| crystal | symmetry | system | method | remark | result |
|---|---|---|---|---|---|
| MoC | P-6m2 | Li migration by the vacancy mechanism, on Mo's site, paired with a vacancy of Mo | optB86b-vdW on r2SCAN geometries | not checked against measurements | solute–vacancy binding enthalpy at 0 K (positive when the pair is bound) 0.42 eV |
| amorphous In-Ga-Zn-O (In:Ga:Zn = 4:1:1) | - | O atom (bonded to 3 In and 1 Zn at 2.12 to 2.15 Å), defect-free, quenched sample 5 | HSE06 on r2SCAN geometries | such values missed their lab check; a learned potential made the glass | C_Q (e²qQ/h) of ¹⁷O 2.51 MHz |
| reactant complex of the gas-phase oxidative addition Ir(hfac)(CO) + HI → IrH(hfac)I(CO) | - | singlet; hfac: hexafluoroacetylacetonate | ωB97M-V//ωB97X-D3(BJ) | not checked against measurements | ΔH_298 with respect to the isolated reactants -131.3 kJ mol⁻¹ |
| GaSb | F-43m | under a constant hydrostatic pressure of 4 GPa, in shear on (111) along [11-2], other stresses relaxed, stress and strain counted from the hydrostatic state | DFT (r2SCAN) | - | relative change in shear-plane spacing at 1.4% shear strain 0.0 %; relative change in shear-plane spacing at 3.5% shear strain 0.0 %; relative change in shear-plane spacing at 7% shear strain 0.1 %; relative change in shear-plane spacing at 10.5% shear strain 0.1 %; relative change in shear-plane spacing at 14% shear strain 0.1 %; relative change in shear-plane spacing at 17.5% shear strain 0.1 % |